DFT results

NiNb$_4$P [P4/mcc, #124], neutral P-on-Ni antisite, 24-site supercell | HSE06 | N(E) within ~0.4 eV of E$_F$: 0.575 states/eV per atom
Pd$_9$WMg$_2$ [P4/mmm, #123] | HISS | N(E) within ~0.4 eV of E$_F$: 0.334 states/eV per atom
Sr2NiZn2P3 [P63/mmc] | PBEsol | N(E) within ~0.4 eV of E$_F$: 0.372 states/eV per atom | maximum atom-resolved spin moment: 0.000 μB
Al4Ti3C6 [R-3m], neutral Al-on-Ti antisite (site 1 of 2), 52-atom cell | r2SCAN | N(E) within ~0.4 eV of E$_F$: 0.167 states/eV per atom
Ba4Ca4Zn3Cd [Cm] | r2SCAN | N(E) within ~0.4 eV of E$_F$: 0.931 states/eV per atom | ΔE$_{mix}$ vs. Cmcm BaCaZn and Cmcm BaCaCd: 4.321 meV atom⁻¹
GaPt$_6$Y [P4/mmm, #123] | HISS | N(E) within ~0.4 eV of E$_F$: 0.462 states/eV per atom
Bi$_2$PtNiO$_8$ [P2/m, #10] | OFR2 | N(E) within ~0.4 eV of E$_F$: 0.244 states/eV per atom | electron spin polarization in an energy window around E$_F$: -1.95 % | maximum atom-resolved spin moment: 1.352 μB
In$_2$Ta$_3$Se$_6$ [R32, #155] | vdW-DF3-opt1 | N(E) within ~0.4 eV of E$_F$: 0.332 states/eV per atom
MoTaSe$_3$Te [Cm, #8] | rVV10 | N(E) within ~0.4 eV of E$_F$: 0.399 states/eV per atom
AlPt$_5$Si [P4/mmm, #123], neutral Pt-on-Al antisite, 28-site supercell | r2SCAN | N(E) within ~0.4 eV of E$_F$: 0.537 states/eV per atom
TiZr$_4$HfN$_6$ [P3m1, #156], Zr-site Sn (site 1 of 4), 1 out of 16 | optB88-vdW | N(E) within ~0.4 eV of E$_F$: 0.358 states/eV per atom
ZrHf$_3$O [P1, #1], O-site N (next to 5 Hf and 1 Zr), 1 out of 6 | GAM | N(E) within ~0.4 eV of E$_F$: 0.610 states/eV per atom